{"formula": "Mg2SeTe", "sg": "P3m1", "xc": "PET-MAD-S 1.6+D3(BJ) (machine-learned potential)", "heat of formation [eV atom⁻¹]": -1.24}
{"formula": "cesium telluride", "sg": "Fm-3m", "expt.": "Cs2Te (Pnma): formation enthalpy = -361.42 kJ/mol, or -1.2486 eV/atom (solution calorimetry)", "xc": "GGA-PBEsol", "heat of formation [eV atom⁻¹]": -1.04}